{"formula": "ZrNi2Te3", "sg": "No. 11", "xc": "rev-vdW-DF2", "density of electronic states g(E) within roughly 0.4 eV on either side of the Fermi level [states/eV per atom]": 0.812}
{"formula": "Pt5Se7STe2", "sg": "No. 1", "case": "intermediate pair configuration", "xc": "rVV10", "density of electronic states g(E) within roughly 0.4 eV on either side of the Fermi level [states/eV per atom]": 0.332, "pair interaction energy E_int (negative values indicate attraction) [eV]": 0.024}
{"formula": "Ba2CuGa7", "sg": "No. 35", "case": "substitutional In impurity at the Ga site (In_Ga) (site 2 of 5), 1 out of 21", "xc": "r2SCAN+SOC", "remark": "doubtful", "density of electronic states g(E) within roughly 0.4 eV on either side of the Fermi level [states/eV per atom]": 0.331}
{"formula": "Sc6GeTe3S2", "sg": "No. 5", "xc": "HSE06", "density of electronic states g(E) within roughly 0.4 eV on either side of the Fermi level [states/eV per atom]": 0.384, "Sc6GeS5–Sc6GeTe5 mixing energy (C2/m endmembers as reference) [meV/atom]": 50.76}
{"formula": "Hf5Ga2Sb", "sg": "Fmmm", "case": "neutral Ga vacancy, 32-atom cell", "xc": "N12", "density of electronic states g(E) within roughly 0.4 eV on either side of the Fermi level [states/eV per atom]": 1.002}
{"formula": "AgTeCl6", "sg": "No. 225", "xc": "PBEsol+D3(BJ)", "density of electronic states g(E) within roughly 0.4 eV on either side of the Fermi level [states/eV per atom]": 0.237}
{"formula": "PdAu2Al6", "sg": "C2/m", "case": "neutral Al vacancy (next to 6 Al, 2 Au and 2 Pd), 45-atom cell", "xc": "r2SCAN", "density of electronic states g(E) within roughly 0.4 eV on either side of the Fermi level [states/eV per atom]": 0.328}
{"formula": "Ti6C2O", "sg": "No. 136", "case": "substitutional B impurity at the C site (B_C), with 25% boron", "xc": "AM05", "density of electronic states g(E) within roughly 0.4 eV on either side of the Fermi level [states/eV per atom]": 0.627}